First-principles data

[TASK] O vacancy with 2 N in place of 2 O beside it near the interface of orthorhombic HfO2(100) on amorphous SiO2, 0.7 Å deep in the o-phase HfO2, relative to interface 1 (remark: one site in one model; involves a charge at which two N have bonded as N2 or its anion; the defect moves or rebonds away from this site; includes a wider rearrangement of the stack; its depth differs with its charge; the same calculation in HSE06 missed its lab check): trap level Et(+6/+4) referenced to EV of orthorhombic HfO2 = 1.39 eV